When interstitial H in 4H-SiC [P63mc] (net spin 0 μB at charge +1 and 1 μB at charge 0) is calculated with r2SCAN meta-GGA (remark: a lower electronic state was found; one charge is never the lowest (negative U); one vibration describes it poorly; from an extrapolated curve; such barriers missed their lab check, and real ones can be far lower), the classical capture barrier from the configuration-coordinate curves (electron capture at charge +1) is 0.21 eV, the Marcus capture barrier (electron capture at charge +1) is 0.17 eV and the Marcus capture barrier (hole capture at charge 0) is 0.00 eV.
When a vacancy of N in beta-Si3N4 [P63/m] (on the N site with 3 Si neighbours at a mean 1.73 Å, net spin 1 μB at charge +2 and 0 μB at charge +1) is calculated with DD-r²SCAN (remark: one charge is never the lowest (negative U); from an extrapolated curve; such barriers missed their lab check, and real ones can be far lower), the classical capture barrier from the configuration-coordinate curves (hole capture at charge +1) is 0.10 eV and the Marcus capture barrier (hole capture at charge +1) is 0.11 eV.
When a Co substitutional on Hf (CoHf) in monoclinic HfO₂ (N↑ − N↓ equivalent to 4 μB at q = +1 and 5 μB at q = 0, higher-lying local minimum at q = +1) is calculated with DD-r²SCAN (remark: the same atoms are lower as another defect; may be a broken-symmetry spin state; the carrier changes its orbital on the way; the host also self-traps holes; from an extrapolated curve; such barriers missed their lab check, and real ones can be far lower), the classical capture barrier from the configuration-coordinate curves (hole capture at charge 0) is 0.04 eV and the Marcus capture barrier (hole capture at charge 0) is 0.05 eV.
When a vacancy of Si next to a vacancy of Si in diamond cubic Si [Fd-3m] (net spin 1 μB at charge +1 and 0 μB at charge 0) is calculated with r2SCAN meta-GGA (remark: may be a broken-symmetry spin state; from an extrapolated curve; such barriers missed their lab check, and real ones can be far lower), the classical capture barrier from the configuration-coordinate curves (electron capture at charge +1) is 2.04 eV.
When interstitial O in alpha-Al2O3 [R-3c] (net spin 1 μB at charge +1 and 0 μB at charge 0) is calculated with r2SCAN meta-GGA (remark: from an extrapolated curve; such barriers missed their lab check, and real ones can be far lower), the classical capture barrier from the configuration-coordinate curves (hole capture at charge 0) is 0.17 eV and the Marcus capture barrier (hole capture at charge 0) is 0.14 eV.
We ran DD-r²SCAN on a S substitutional on O (SO) in m-ZrO₂ (O site with Zr coordination number 3 and average bond distance 2.09 Å, supercell moment 0 μB for charge +6, 1 μB for charge +5, metastable atomic arrangement for charge +5) (remark: it has rearranged away from the named sites; one charge is never the lowest (negative U); an unsure charge correction; from an extrapolated curve; such barriers missed their lab check, and real ones can be far lower) and found that its classical capture barrier from the configuration-coordinate curves (electron capture at charge +6) is 0.17 eV and its Marcus capture barrier (electron capture at charge +6) is 0.10 eV.
When a Ga antisite on the N site (GaN) in Ga1 N1 (M_tot = 2 μ_B at q = +2, M_tot = 3 μ_B at q = +1) is calculated with HISS (remark: such barriers missed their lab check, and real ones can be far lower), the classical capture barrier from the configuration-coordinate curves (electron capture at charge +2) is 0.95 eV, the Marcus capture barrier (electron capture at charge +2) is 0.94 eV and the Marcus capture barrier (hole capture at charge +1) is 0.13 eV.
When a vacancy of O next to a vacancy of O in wurtzite ZnO [P63mc] (net spin 0 μB at charge +2 and 1 μB at charge +1) is calculated with DD-r²SCAN (remark: one charge is never the lowest (negative U); from an extrapolated curve; such barriers missed their lab check, and real ones can be far lower), the classical capture barrier from the configuration-coordinate curves (electron capture at charge +2) is 0.01 eV, the Marcus capture barrier (electron capture at charge +2) is 0.02 eV, the classical capture barrier from the configuration-coordinate curves (hole capture at charge +1) is 0.46 eV and the Marcus capture barrier (hole capture at charge +1) is 0.46 eV.
We ran HISS on a Hg substitutional on Ga (HgGa) in monoclinic Ga₂O₃ (Ga sublattice position coordinated by 6 O atoms, mean separation 2.00 Å, total spin magnetization 1 μB (charge state 0), 0 μB (charge state -1)) (remark: such barriers missed their lab check, and real ones can be far lower) and found that its classical capture barrier from the configuration-coordinate curves (electron capture at charge 0) is 0.89 eV and its Marcus capture barrier (electron capture at charge 0) is 1.04 eV.
When the Sb–vacancy pair (VGe–SbGe) in Ge (M_tot = 1 μ_B at q = 0, M_tot = 2 μ_B at q = -1) is calculated with DD-r²SCAN (remark: the spin is unsure; depends on the cell's size; from an extrapolated curve; such barriers missed their lab check, and real ones can be far lower), the classical capture barrier from the configuration-coordinate curves (electron capture at charge 0) is 1.45 eV.
We ran DD-r²SCAN on a C substitutional on O (CO) in α-quartz SiO₂ [P3₂21] (M_tot = 0 μ_B at q = +2, M_tot = 1 μ_B at q = +1) (remark: one charge is never the lowest (negative U); such barriers missed their lab check, and real ones can be far lower) and found that its classical capture barrier from the configuration-coordinate curves (hole capture at charge +1) is 0.71 eV and its Marcus capture barrier (hole capture at charge +1) is 0.64 eV.
We ran DD-r²SCAN on Ga on Si's site next to a vacancy of Si in zinc-blende SiGe [F-43m] (an ordered alloy, net spin 1 μB at charge -2 and 0 μB at charge -3) (remark: the same atoms are lower as another defect; the pair isn't bound at some charges; such barriers missed their lab check, and real ones can be far lower) and found that its classical capture barrier from the configuration-coordinate curves (electron capture at charge -2) is 0.01 eV, its Marcus capture barrier (electron capture at charge -2) is 0.01 eV and its Marcus capture barrier (hole capture at charge -3) is 1.53 eV.